Simulation summary

Task: estimate the RPBE//rev-vdW-DF2 result for the reaction Cu(P(CH3)3)(acac)* → Cu(P(CH3)3)* + acac* on Al-terminated θ-CuAl2(001) precovered with 8.2 O per nm² (1.83 nm² cell, acac: acetylacetonate) (remark: the layer has a lower arrangement that the search missed; the saddle has no imaginary mode on a rigid slab; the surface itself rearranges; counts from the reactant's rearranged layer; the search may have missed a lower arrangement of the layer; any barrier to entering the layer is left out; the saddle is mainly another motion than the bond's breaking).
Answer: E_TS relative to the gas-phase reactant -1.05 eV

Q: What does rev-vdW-DF2//r2SCAN+rVV10 give for the reaction SnH4(g) → SnH3* + H* (dissociative adsorption) at neighbouring atoms of two dimers in one row (bare Ge and bare Ge) on 2×1 reconstruction of the clean Si(001) surface (surface cell area 2.36 nm²) (remark: r2SCAN+rVV10 missed its lab check on barriers; a barrierless path may exist; a state with two lone dangling bonds may have a lower, spin-polarized form)?
A: The activation energy from the adsorbed state is 0.35 eV.

Q: What does binary-encounter-Bethe (BEB) theory on G0W0 levels//ωB97X-D3(BJ) give for gaseous WPhCl5 (name: pentachloro(phenyl)tungsten) (remark: not checked against measurements)?
A: The total electron ionization cross section at 70 eV is 36.5 Å², the total electron ionization cross section at 100 eV is 35.0 Å², the total electron ionization cross section at 200 eV is 27.2 Å², the total electron ionization cross section at 500 eV is 15.6 Å² and the total electron ionization cross section at 1000 eV is 9.40 Å².

Q: What does RPBE on rescaled r2SCAN geometries give for an isolated 2.94 nm thick (110) slab of tetragonal moly disilicide [I4/mmm] (13 layers of atoms, upper face decorated with ordered oxygen adatoms at an areal density of 5.6 nm⁻²)?
A: The Fermi-level DOS normalized per conductor atom is 0.182 states/(eV atom).

Task: estimate the DFT (r2SCAN) result for Ga+Lu co-substituted AlN in the zinc blende structure (cation site fractions: Ga 4.17%, Lu 4.17%) (σ = 0, single SQS configuration, Al₄₄Ga₂Lu₂N₄₈) (remark: not checked against measurements).
Answer: energy difference from the wurtzite phase, E − E_wurtzite 50.9 meV per formula unit

Q: What does HSE06 on r2SCAN geometries give for an O atom (neighbours Ga at 1.84 Å (which has 4 O), Ga at 1.86 Å (4 O), Ga at 1.87 Å (3 O); 2.72 Å from the defect) at interstitial H (charge -1; as H on metal; nearest metals Ga at 1.5 Å, Ga at 2.6 Å, Ga at 2.6 Å, Ga at 2.7 Å and Ga at 3.4 Å) in amorphous Ga2O3 (remark: such values missed their lab check; a learned potential made the glass; usually not the lowest form at this charge)?
A: The ¹⁷O quadrupole coupling constant (C_Q) is 5.52 MHz and the EFG asymmetry parameter η is 0.21.

Q: What does HSE06 at r2SCAN's lattice give for V(Te)-P(Te) in cubic cadmium(II) telluride (charge +1, Cs symmetry, local vibrational mode: the 3rd highest of 4 found about its light atoms, mainly a stretch of Cd-P)?
A: The ω_harm (64-site cell, 1 k-point) is 281 cm^-1.

Q: What does LC-ωPBE-D3(BJ)/SMD//B3LYP-D4 with no outer waters give for the aqueous conversion of [Sn(H2PO4)2(OH)2(H2O)2] (octahedral, singlet, ligand bound by 2 phosphoryl O, protonated at phosphoryl O ×4) to [Sn(H2PO4)(H3PO4)(OH)3(H2O)] (octahedral, singlet, ligand bound by 2 phosphoryl O, protonated at phosphoryl O ×5) (balanced by liquid water; ligand, in any protonation state: phosphate) (remark: not checked against measurements)?
A: The standard-state Gibbs free energy change (25 °C) is 5.3 kJ/mol.

Task: estimate the r2SCAN+rVV10 result for centrosymmetric tetragonal P42/nmc Hf₀.₅Zr₀.₅O₂ with Se on 3.12% of the anion positions (σ = 0, single SQS configuration, Hf₁₆Zr₁₆O₆₂Se₂) (remark: this method missed its lab check; the tetragonal cell is distorted, and is tetragonal only on average).
Answer: energy above the polar orthorhombic phase (Pca2_1) 29.9 meV per formula unit

Task: estimate the HSE06 on r2SCAN geometries result for the P-4m2 phase of GaAlAs₂ in which sulfur substitutes for 6.25% of the arsenic atoms (1.4×10²¹ dopants per cm³) (ordered-alloy model without spin-orbit coupling, periodic arrangement of neutral dopant atoms, undoped bulk r2SCAN cell dimensions) (remark: not checked against measurements).
Answer: change in VBM energy due to doping, with the host atom cores as reference -0.125 eV, fraction of spectral weight preserved at the valence band edge 94 %, S character of the VBM 2.0 %, CBM energy of the doped crystal relative to the pristine CBM, after alignment at the host cores -0.146 eV, spectral weight P_Km(k) of the conduction band edge state 96 % and S contribution to the conduction band minimum 3.2 %

Q: What does DFT (r2SCAN) give for an In atom (bonded to 6 O; to 7 O without the defect; 2.42 Å from the defect) at an O vacancy (charge 0; the missing O was bonded to 4 In; nearest metals In at 1.8 Å, In at 2.0 Å, In at 2.4 Å, In at 2.6 Å and In at 3.3 Å) in amorphous ternary oxide containing indium and gallium in a mole ratio of 3 to 1 (remark: such values missed their lab check, which had only other elements; a learned potential made the glass; it may ionize in a larger cell)?
A: The ¹¹⁵In nuclear quadrupole coupling constant (C_Q) is -184 MHz and the EFG asymmetry parameter η is 0.85.

Q: What does rev-vdW-DF2 give for HCO on Mo(321) precovered with 1.2 ethylbenzene molecules per nm² (1.67 nm² cell, PhEt: ethylbenzene)?
A: The shortest interfacial C–Mo bond, adsorbate C to surface Mo is 2.13 Å, the shortest interfacial O–Mo bond, adsorbate O to surface Mo is 2.08 Å, the length of the C–H bond in the adsorbed state is 1.10 Å and the length of the C–O bond in the adsorbed state is 1.44 Å.

Q: What does RPBE//rev-vdW-DF2 give for adsorbed N₂ on Me-amd-precovered (2.5 nm⁻²) Rh(111) (1.57 nm² cell, Me-amd: N,N'-dimethylacetamidinate) (remark: the same calculation in rev-vdW-DF2 missed its lab check on clean surfaces)?
A: The adsorption energy E_ads (negative = bound) is -0.08 eV.

Task: estimate the RPBE result for a regular Si-Si bond site in the near-interface region of SiO₂ on (001)-oriented Si₀.₅Ge₀.₅ pseudomorphically strained to Si (1.6 Å into the Si0.5Ge0.5 from interface 1, total charge 0, reaction: Si-Si + NH3 → Si-NH2 + H-Si) (remark: one path at one site in one model; an end point may not be fully relaxed; the start differs between HSE06 and r2SCAN; not checked against measurements).
Answer: initial-state energy on the reaction path, measured from the bare neutral site and isolated NH₃ 1.05 eV

Task: estimate the r2SCAN with HSE06 band edges + a polaron self-interaction correction result for Ge(S) in zinc blende ZnS [F4̄3m] (remark: may be too deep; the host's gap may be too narrow).
Answer: double acceptor level (-/2-) above E_v 2.73 eV and double acceptor level (-/2-) below E_c 0.64 eV

Task: estimate the DFT (r2SCAN) result for a Zn atom (bonded to 4 O; 3.43 Å from the defect) at interstitial H (charge -1; as H on metal; nearest metals Zn at 1.9 Å, In at 1.9 Å, Zn at 1.9 Å, Zn at 3.2 Å and Zn at 3.2 Å) in amorphous In-Zn oxide (In:Zn = 1:2) (remark: such values missed their lab check; a learned potential made the glass; usually not the lowest form at this charge; includes a lasting rearrangement of the glass; the sign means little, as η is near 1).
Answer: electric quadrupole interaction constant C_Q(⁶⁷Zn) -10.3 MHz and EFG asymmetry parameter η 0.98